[DFT (PBEsol)] Al4Ca (space group I4/mmm), randomly distributed Al vacancies, 6.0 per 100 lattice sites, or 8% of the Al sites (remark: the lattice partly rebuilt itself on relaxing; a cell changed shape, which a film might not allow): shortest distance from Ca to the nearest Ca = 3.88 Å, shortest distance from Ca to the nearest Al = 3.04 Å, shortest distance from Al to the nearest Al = 2.50 Å
[DFT (PBEsol)] a-Al2Ca, melt-quenched (remark: a learned potential made the glass): shortest distance from Ca to the nearest Ca = 3.27 Å, shortest distance from Ca to the nearest Al = 2.82 Å, shortest distance from Al to the nearest Al = 2.53 Å
[DFT (PBEsol)] amorphous CaSi, melt-quenched (remark: a learned potential made the glass): shortest distance from Ca to the nearest Ca = 3.16 Å, shortest distance from Ca to the nearest Si = 2.76 Å, shortest distance from Si to the nearest Si = 2.28 Å